With PBEsol, we obtain for YPd2In (space group Fm-3m) a formation enthalpy of -0.84 eV atom⁻¹. With r2SCAN, we obtain for Mn3B4 (space group Immm, #71) a formation enthalpy of -0.39 eV atom⁻¹. In experiments on it, the formation enthalpy is -236.4 kJ/mol (orthorhombic, 298 K). With r2SCAN+D4, we obtain for Ti2Ta2S5 (space group R3m, #160) a formation enthalpy of -1.42 eV atom⁻¹. Calculations on KHCl2 (space group I4/mcm, #140) with r2SCAN+rVV10 yield a formation enthalpy of -1.50 eV atom⁻¹.